Calculated properties

InGaPSb in P3m1 by DFT-PBEsol → V/N 27 Å³/atom
GaInS2, 2D sheet, bilayer, 180° twist, S on top of S by PBE+D3(BJ) → interlayer binding energy of the bilayer 0.185 J m-2
vanadium ditelluride, 2D sheet by hybrid DFT (HSE06) → E_vac − E_VBM 5.2 eV
CdZnMg2Te4 in P-4m2, (1,1) superlattice by DFT-PBEsol → density ρ 4.750 g/cc, mean nearest-neighbour (NN) spacing 2.737 Å, unit-cell parameter a 4.487 Å, lattice constant c 12.79 Å, average distance from Cd to its 4 nearest neighbors 2.802 Å, average distance from Zn to its 4 nearest neighbors 2.667 Å
rutile vanadium dioxide by DFT-PBEsol → near-Fermi-level density of states (DOS, window half-width ≈ 0.4 eV) 0.547 states/eV per atom, near-EF spin polarization 69.13 %, maximum local spin moment 1.016 μ_B
Al2SeS, 2D sheet by r²SCAN+D3(BJ) → E_vac − E_VBM 6.2 eV
Cd3ZnS2TeSe in Pm, 1 + 1 superlattice by Stillinger-Weber (force field) → V/N 26 Å³/atom
MoWGe2Si2 in Cmmm, 1 + 1 superlattice by DFT (r2SCAN) → near-Fermi-level density of states (DOS, window half-width ≈ 0.4 eV) 0.153 states/eV per atom